According to r2SCAN meta-GGA, a neutral Pd-on-Sn antisite in CaPd2Sn (Pmmn) (vs. pure elements, 32 atoms/cell) has a defect formation energy of 1.23 eV. According to GAM, a neutral Zn-on-Pt antisite (3-fold site) in Sr3Pt4Zn4 (Immm) (vs. pure elements, 33 atoms/cell) (remark: doubtful: it includes the strain energy of another functional's geometry) has a defect formation energy of 1.18 eV. At the r2SCAN meta-GGA level, a neutral Au interstitial in Sr2Au4InGa3 (P-4m2) (30-atom cell, from the pure elements) shows a defect formation energy of 0.84 eV. At the r2SCAN meta-GGA level, a neutral vacancy on the O sublattice in BaRuSbO6 (P312) (vs. pure elements, 27 atoms/cell) shows a defect formation energy of 3.57 eV. At the HSE06 hybrid DFT level, a neutral vacancy on the O sublattice in RbLiWO4 (I-4) (vs. pure elements, 28 atoms/cell) (remark: doubtful: it includes the strain energy of another functional's geometry) shows a defect formation energy of 4.88 eV. According to r2SCAN meta-GGA, a neutral vacancy on the Nb sublattice (site 2 of 2) in body-centered tetragonal NbO2 (I4_1/a) (O-rich case, periodic cell with 48 atoms) has a defect formation energy of -5.15 eV. According to DFT (PBEsol), a neutral O interstitial in CaAuBi2 (P4/nmm) (vs. pure elements, 32 atoms/cell) has a defect formation energy of -1.96 eV. According to HSE06 hybrid DFT, a neutral vacancy on the O sublattice in Sc6In2O (Fm-3m) (vs. pure elements, 36 atoms/cell) (remark: doubtful: it includes the strain energy of another functional's geometry) has a defect formation energy of 6.07 eV. According to r2SCAN meta-GGA, a neutral vacancy on the Te sublattice (site 2 of 3) in ordered Sn0.2Ge0.8S0.4Te0.6 (Cm) (vs. pure elements, 30 atoms/cell) has a defect formation energy of 1.13 eV. At the DFT (PBEsol) level, a neutral vacancy on the Cd sublattice (next to 3 S and 1 Se) in Cd5ZnS4Se2 (Pmm2) (vs. pure elements, 24 atoms/cell) (remark: doubtful) shows a defect formation energy of 3.78 eV. At the r2SCAN+rVV10 level, a neutral O vacancy (site 2 of 2) in Mg2AlBiO6 (R3) (40-atom cell, from the pure elements) shows a defect formation energy of 2.11 eV. According to r2SCAN meta-GGA, a neutral Co-on-Ni antisite in ZrCoNiZn (F-43m) (32-atom cell, from the pure elements) (remark: doubtful: it includes the strain energy of another functional's geometry) has a defect formation energy of -1.26 eV. According to DFT (PBEsol), a neutral W vacancy (site 1 of 3) in W7Mo (R-3m) (32-atom cell, W-rich) (remark: doubtful) has a defect formation energy of 3.48 eV. At the MACE-MPA-0 (machine-learned potential) level, a neutral vacancy on the Rb sublattice in ordered Cs0.5Rb0.5H (P4/mmm) (vs. pure elements, 32 atoms/cell) shows a defect formation energy of 0.45 eV. At the vdW-DF2 level, a neutral vacancy on the C sublattice (site 2 of 3) in Hf4VC5 (R-3m) (vs. pure elements, 30 atoms/cell) (remark: doubtful: it includes the strain energy of another functional's geometry) shows a defect formation energy of 0.07 eV. According to MACE-MPA-0 (machine-learned potential), a neutral Rh-on-W antisite (site 3 of 3) in W3Rh5 (Amm2) (Rh-rich case, periodic cell with 32 atoms) has a defect formation energy of -0.34 eV.